First-principles data

monoclinic BaIrO4PtS2 (space group C2) by r2SCAN (remark: doubtful: the cell and its end members may not have kept one structure) => ΔE_mix vs. P312 BaIrPtO6 and P312 BaIrPtS6 37.49 meV per atom